First-principles data

crystal	symmetry	case	measured	theory	remark	result
6H-carborundum	-	-	electronic permittivity = 6.7 (6H, 300 K)	HSE06 hybrid DFT	-	high-frequency dielectric constant 6.44; min ω_opt(Γ) 146 cm^-1; maximum phonon frequency ω_max at Γ (with NAC) 994 cm^-1
SrBeGe	P63/mmc	-	-	DFT (PBEsol)	-	formation energy -0.39 eV per atom
half-Heusler ZrIrAs	F-43m	temperature: 300, bands: hse06, carriers: holes, doping: 19	-	AMSET (r2SCAN's bands fitted to HSE06's, with spin-orbit coupling)	-	AMSET-calculated hole mobility μh at room temperature 201 cm2/V·s; second-best-axis μp at room temperature computed with AMSET 201 cm2/V·s; POP share of the total hole scattering rate at room temperature (pure crystal) 93 %; inverse hole lifetime due to polar phonons in the impurity-free crystal at room temperature 17.1 per ps; AMSET-calculated mobility at room temperature for a hole concentration of 10¹⁹ cm⁻³ 207 cm2/V·s; electrical conductivity σ computed with AMSET for 10¹⁹ cm⁻³ hole doping at room temperature 332 S/cm
SrLaAlTiO6	F-43m	-	-	r2SCAN meta-GGA	the crystal is unstable	energy liberated by reaction with solid H2O 0.18 eV per molecule
cubic Y4InS3	Pm-3m	-	-	r2SCAN meta-GGA	-	V/N 23.6 Å³ per atom
BaLaBiTe	P4/mmm	temperature: 300	-	HSE06 hybrid DFT	-	highest principal lattice thermal conductivity at room temperature from the Peierls–Boltzmann equation with the HSE06 hybrid functional 4.49 W/m·K; average lattice thermal conductivity without isotope scattering at room temperature from the Boltzmann transport equation using HSE06 4.43 W/m·K; Γ_4ph/Γ_total of heat-carrying phonons (HSE06, 300 K) 21 %; κ-weighted median phonon MFP (HSE06, BTE, 300 K) 26.5 nm; 300 K lattice thermal conductivity (LTC) along a from the Peierls–Boltzmann equation using HSE06 4.49 W/m·K; lattice thermal conductivity κb at room temperature from HSE06 BTE calculations 4.49 W/m·K
tetragonal MnCuSi2P4	I-4	-	-	r2SCAN meta-GGA	-	shear modulus G 24 GPa; modulus of elasticity in tension 66 GPa
rhombohedral SbF (antimony monofluoride)	R-3m	-	-	vdW-DF-cx	-	magnetic moment 0.00 μB/atom